Calculations on the reaction O-H* + Ru(dmpd)2 → O-Ru(dmpd)* + Hdmpd (Ru(dmpd)2 = bis(2,4-dimethylpentadienyl)ruthenium) on amorphous TiO2 film surface with an areal OH density of 4.1/nm² (in-plane cell area 1.46 nm²) with r2SCAN+rVV10 (remark: this method missed its lab check on barriers; one patch of a glass that a learned potential made) yield an activation barrier from the adsorbed state of 0.66 eV and an ETS relative to the separated reactants of -0.64 eV. Calculations on an O atom (bonded to 1 In, 2 Ga and 1 Zn; 2.87 Å from the defect) at an O vacancy holding one H (charge +1; as H on metal; the missing O was bonded to 2 In and 1 Ga; nearest metals Ga at 1.8 Å, In at 2.0 Å, In at 2.4 Å, Zn at 3.2 Å and Zn at 3.3 Å) in a-InGaZnO4 cooled at a rate of 3 × 10¹² K/s with HSE06 on r2SCAN geometries (remark: such values missed their lab check; a learned potential made the glass) yield a C_Q (e²qQ/h) of ¹⁷O of -0.92 MHz. Calculations on Li_i in diamond (carbon) (q = +1, defect density 1×10²⁰ cm⁻³, without phonon-carrier scattering) with HSE06 (partly with r2SCAN force constants) + T-matrix and Boltzmann transport (remark: the same calculation in r2SCAN missed its lab check on dopants that give free carriers; from a small supercell, whose images affect the defect strongly) yield a lattice thermal conductivity κL at 300 K with the defect modeled as a massless force-constant perturbation of 1740 W/m-K. With PBE0-D3(BJ) on r2SCAN+rVV10 geometries, we obtain for one CO2 molecule in Si46N32C26H28 model of a-SiCN:H at 21 at% H (remark: not checked against measurements; the glass is a bond-switching model; for the intact gas, which may also react with the glass; may be too low, as a cell with no path isn't counted; in some cells the gas reacts beyond the saddle) a median permeation barrier over 2 cells (highest point on the lowest-barrier path through the glass, relative to the free gas) of 1.21 eV and a median Ea for diffusion (highest transition state on the easiest route through the glass vs. the most stable site, n = 2 cells) of 1.19 eV. Calculations on the reaction Ge-H* + SiMe3(NMe2) → Ge-SiMe3* + HNMe2 (SiMe3(NMe2) = (dimethylamino)trimethylsilane) on Ge(100)-2×1:H, with a single H on every dimer atom (in-plane cell area 1.28 nm²) with HSE06-D3(BJ)//r2SCAN+rVV10 (remark: r2SCAN+rVV10 missed its lab check on barriers) yield an activation barrier from the adsorbed state of 0.79 eV and an ETS relative to the separated reactants of 0.19 eV. With a collision-limit estimate on ωB97M-V//PBE0-D3(BJ), we obtain for the gas-phase reaction Sc(NCO)3 → Sc(NCO)2 + NCO (remark: not checked against measurements) an upper-limit estimate of log10(k∞ / s⁻¹) at T = 200 °C of -36.4, an upper-limit estimate of log10(k∞ / s⁻¹) at T = 300 °C of -26.8 and an upper-limit estimate of log10(k∞ / s⁻¹) at T = 400 °C of -20.0. Calculations on the ligand transfer F* + AlCl3 → Cl* + AlFCl2, which hands Cl to a top Zr atom (originally bonded to 5 F and 3 O) on F-terminated m-ZrO2(-111) (18.0 F nm⁻²) (1.33 nm² slab cell) with transition-state theory on ωB97M-V//r2SCAN+rVV10 (remark: r2SCAN+rVV10 missed its lab check on barriers; a higher saddle may lie on the way; the products lie above the transition state; the starting site has a lower form; the surface is metastable, as it has a lower form) yield a lg(k/s⁻¹) at 150 °C, reactant already adsorbed of 3.9, a lg(k/s⁻¹) at 250 °C, reactant already adsorbed of 5.5 and a lg(k/s⁻¹) at 350 °C, reactant already adsorbed of 6.6. Calculations on the H_i–H_i pair in zircon-type hafnium silicate (q = -2) with DFT-r2SCAN (remark: such values missed their lab check) yield an O 1s ΔBE (initial state, defective minus perfect crystal, 2-atom average at 1.9 Å from the defect center) of -1.39 eV, an O 1s ΔBE (initial state, defective minus perfect crystal, 2-atom average at 2.5 Å from the defect center) of -0.92 eV, an O 1s ΔBE (initial state, defective minus perfect crystal, 2-atom average at 2.6 Å from the defect center) of -1.23 eV, an O 1s ΔBE (initial state, defective minus perfect crystal, 2-atom average at 3.1 Å from the defect center) of -0.77 eV and an O 1s ΔBE (initial state, defective minus perfect crystal, 2-atom average at 3.2 Å from the defect center) of -0.71 eV. Calculations on a single Ni adatom at a close-packed step of Mo(110) with RPBE yield an E(step foot) − E(terrace) of -0.405 eV. With PBEsol (partly with r2SCAN force constants) + T-matrix and Boltzmann transport, we obtain for Hg_Ga in gallium nitride (-1 charge state, 1 × 10²⁰ defects per cm³, at 300 K within the relaxation time approximation, excluding scattering by free carriers) (remark: the same calculation in r2SCAN missed its lab check on dopants that give free carriers; the defect's scattering is probably a little low; from a small supercell, whose images affect the defect strongly) a phonon frequency at 50% cumulative lattice thermal conductivity of 3.7 THz and a phonon mean free path at 50% cumulative thermal conductivity of 130 nm. With r2SCAN on HSE06 geometries, we obtain for V_Ga in gallium arsenide (charge -1, spin 1, about C3v symmetry, nucleus: Ga with 4 As at 2.43 to 2.48 Å, 4.58 Å from the atom with the most spin, mean of 3 alike) (remark: probably depends on the cell's size; the isotropic part lacks core polarization; in a test radical the isotropic part was over 25% off the all-electron value) an isotropic hf interaction constant a of ⁶⁹Ga of 5.82 MHz and a b(⁶⁹Ga) (axial hf term, A∥ = a + 2b) of 1.42 MHz. Calculations on CHC adlayer on the Si-terminated MoSi2(112) surface (tetragonal phase) (slab cell with a surface area of 1.24 nm²) with optB88-vdW//rev-vdW-DF2 (remark: not checked against measurements; the surface itself rearranges; at best metastable in rev-vdW-DF2; a forced packing, past saturation; may be far too high, as forms that rebuild the surface were set aside) yield a ΔEf per adsorbate at 14.5 nm^-2 vs. CH4(g) and H2(g), mean of 4.08 eV. With LDA on rescaled PBEsol geometries, we obtain for the [001]-oriented step edge on the (110) face of nickel monoaluminide in Pm-3m (single-height unreconstructed steps separated by 14.2 Å terraces on (430), edge termination ranked second in stability by PBEsol at the centre of the chemical potential window, lowest coordination number 8 on Ni, 0.5 Al atoms missing per period with respect to bulk and terraces) (remark: such dipoles came out smaller than the few measured ones) a step dipole per period along the edge (positive values lower the work function) of 0.078 D. With DFT-PBEsol, we obtain for wurtzite AlN with Ca on 16.7% of the cation sites and Hf on 16.7% of the cation sites ((0001) film at +3% biaxial strain, one quasi-random Al32Ca8Hf8N48 cell) (remark: the same calculation in r2SCAN+rVV10 missed its lab check) an ordinary component of the high-frequency dielectric tensor, E ⊥ c of 5.48 and an εzz^∞ (z ∥ c) of 5.77. With DFT-PBEsol, we obtain for Gd,F-codoped t-Hf0.5Zr0.5O2 (P42/nmc) with 3.12% Gd on the cation sublattice and 1.56% F on the anion sublattice (unstressed, disorder represented by a single Zr16Hf15GdO63F quasirandom cell) (remark: the same calculation in r2SCAN+rVV10 missed its lab check; functionals disagree widely) a mean static relative permittivity at constant strain of 69.7, a smallest principal value of εr^S (static) of 19.4, an intermediate principal component of the static permittivity tensor (clamped) of 89.8 and a largest eigenvalue of the static dielectric tensor at fixed strain of 100.0. Calculations on SiCl2CH3* → SiClCH3* + Cl* on Co(0001) with harmonic transition-state theory on rev-vdW-DF2 (remark: this method missed its lab check on barriers) yield a 200 °C forward rate constant, log10(k/s⁻¹) of 12.0, a 300 °C forward rate constant, log10(k/s⁻¹) of 12.0, a 400 °C forward rate constant, log10(k/s⁻¹) of 12.1 and a log10 of the reverse rate coefficient in s⁻¹ per surface site at 300 °C, for unit coverages of the reacting species of 7.4. With r2SCAN with semicore states, we obtain for a Zn atom (bonded to 4 O at 1.97 to 2.07 Å) in amorphous In-Ga-Zn-O (In:Ga:Zn = 3:1:2) (defect-free, melt-quenched sample 4) (remark: such values missed their lab check; a learned potential made the glass) a C_Q(⁶⁷Zn) of 28.9 MHz. With DFT-r2SCAN, we obtain for an H atom (of a hydroxyl; nearest O at 0.984 and 1.75 Å; its O has In at 2.07 Å (which has 6 O), In at 2.26 Å (6 O)) at interstitial H (charge +1; as a hydroxyl; nearest metals Ga at 2.4 Å, In at 2.6 Å, In at 2.9 Å, In at 3.1 Å and In at 3.3 Å) in amorphous In-Ga-Zn-O (In:Ga:Zn = 10:1:1) (remark: such values missed their lab check, which had only other elements; a learned potential made the glass; includes a lasting rearrangement of the glass) a quadrupolar coupling C_Q(²H) of 0.233 MHz and a quadrupole asymmetry parameter η of 0.09. With DFT-PBEsol, we obtain for the (112) symmetric tilt grain boundary about the [1-10] axis in θ-CuAl2, with Co replacing Cu (1.21 at/nm² of solute) (remark: not checked against measurements; may include another fault beside the boundary; a lower structure may exist) a minimum E_seg with respect to an equivalent bulk CuAl2 site (negative if bound) of -0.52 eV. Calculations on a free-standing (101) film of 6 cation layers cut from rutile (P42/mnm) GeO2 (at +2% biaxial strain, bare) with one-shot HSE06 on r2SCAN+rVV10 orbitals and geometries (remark: this method missed its lab check; the k-mesh can miss a band edge) yield a bulk-referenced ionization potential (average of the two surfaces) of 9.53 eV. With DFT-PBEsol, we obtain for the band of the O-H stretch of OH bonded to Si (one mode per cell) at the reacting site before the step O-H* + HfCl4 → O-HfCl3* + HCl on dehydrated surface of amorphous SiO2 with strained, exposed silicon sites and free OH groups at 1.4 nm⁻² (1.5 nm² per periodic cell) (remark: not checked against measurements; one small patch, and a learned potential made the glass) an integrated IR absorption intensity per cell, polarised along the surface normal of 6.5 km/mol. Calculations on (Lu, Ta) co-doped monoclinic HfO2 (P21/c) with 12.5% Lu and 12.5% Ta on the cation sites (unstressed, disorder represented by a single Hf24Lu4Ta4O64 quasirandom cell) with HSE06 on r2SCAN+rVV10 geometries (remark: not checked against measurements) yield a theoretical band-gap energy (counting any defect levels) of 5.00 eV. Calculations on vacancy-compensated Ba-doped HfO2 in the antipolar Pbca structure, 9.38% Ba on cation sites, 4.69% V_O on O sites (unstressed, disorder represented by a single Hf29Ba3O61 quasirandom cell) with HSE06 on r2SCAN+rVV10 geometries (remark: not checked against measurements) yield a theoretical band-gap energy (counting any defect levels) of 5.35 eV. With r2SCAN+rVV10, we obtain for the etch step (*N)2SiF2 + HCOOH(g) → (*N)SiF2(OCHO) + *NH (HCOOH breaking the Si-N back bond; once the site has reacted with 1 HF; the site also has a dative bond to *NH2) on (0001) surface of β-Si3N4 terminated by NH2 (6.0 nm⁻²) and NH (6.0 nm⁻²) (A_cell = 1.50 nm²) (remark: charges from the smooth valence density) a Σq_Bader (gas-derived atoms, TS) of -0.13 e.